Cu5Ge (C2/m), -3.6% biaxial strain in the (100) plane / r2SCAN meta-GGA / theoretical band-gap energy: 0.00 eV
WV₂C (Cmcm, No. 63) / rev-vdW-DF2 / theoretical band-gap energy: 0.00 eV